{"formula": "Zn3Ga2Se6", "sg": "R3", "case": "+1% uniaxial strain along [0001]", "xc": "PET-OMAD-S (machine-learned potential)", "energy relative to the unstrained cell [meV/atom]": 0.692, "uniaxial stress, positive in tension [GPa]": 0.932}
{"formula": "tetragonal NiGe", "sg": "#141", "xc": "HISS", "density of states within about 0.2 eV of the Fermi level [states/eV per atom]": 0.416, "mean Fermi velocity [10⁵ m/s]": 6.509}
{"formula": "trigonal Mg2Pd3Ga", "sg": "#164", "xc": "r2SCAN+D3(BJ)-ATM", "energy of formation [eV/atom]": -0.73}
{"formula": "hexagonal MnFe3", "sg": "#194", "xc": "MVS", "calculated band gap [eV]": 0.00}
{"formula": "orthorhombic MgZn2Hg2Te5", "sg": "#44", "xc": "PBEsol", "bulk modulus [GPa]": 44}
{"formula": "trigonal BaGaSb", "sg": "#156", "xc": "r2SCAN", "shear modulus (Hill average) [GPa]": 21.59, "Young's modulus (Hill average) [GPa]": 54.43, "elastic constant C11 [GPa]": 68.17, "elastic constant C12 [GPa]": 20.36, "elastic constant C13 [GPa]": 27.64}
{"formula": "orthorhombic Sn2H3Br", "sg": "#63", "xc": "r2SCAN+rVV10", "hole mass (harmonic mean over directions) [m_e]": 0.194}
{"formula": "tetragonal BaFe2C2", "sg": "#139", "case": "biaxial ε_∥ = +1.5%, (001) plane", "xc": "SOGGA", "volume [Å³/atom]": 13.6}
{"formula": "ZnCd3Te4", "sg": "P3m1", "xc": "PBEsol", "energy of formation [eV/atom]": -0.37}
{"formula": "tetragonal Ti3WZn2", "sg": "#123", "xc": "PBEsol+DMFT", "largest lasting moment of a d shell in the paramagnet [μB]": 0.324, "largest instantaneous moment of a d shell [μB]": 1.771, "mass enhancement of the quasiparticles": 1.171}
{"formula": "HfWCu4", "sg": "F-43m", "case": "on the lattice of HfWZn4", "xc": "HSE03", "density of states within about 0.2 eV of the Fermi level [states/eV per atom]": 0.527, "spin polarisation near the Fermi level [%]": -31.94, "largest spin moment on one atom [μB]": 2.124}
{"formula": "trigonal ordered SnS0.25Se1.75", "sg": "#156", "case": "keeping the Pt4SSe7 lattice", "xc": "rVV10", "remark": "without LO-TO splitting", "top optical phonon [cm-1]": 292}
{"formula": "hexagonal Li2AuAs", "sg": "#194", "xc": "HSEsol", "lowest optical phonon at the zone centre (negative if imaginary) [cm⁻¹]": 11.70}
{"formula": "Cs2ZnI3Cl", "sg": "Immm", "xc": "PBEsol", "lowest optical phonon at the zone centre (negative if imaginary) [cm⁻¹]": -102.9, "mean electronic relative permittivity": 3.973, "long-wavelength refractive index (mean over directions)": 1.993}
{"formula": "B4PAsSb2", "sg": "R3m", "case": "-0.5% uniaxial strain along [11-20]", "xc": "HSE06", "lowest optical phonon at the zone centre (negative if imaginary) [cm⁻¹]": 84.01}
{"formula": "triclinic C2INO", "sg": "#2", "case": "keeping the C2BrNO lattice", "xc": "LDA", "lowest optical phonon at the zone centre (negative if imaginary) [cm⁻¹]": 39.11}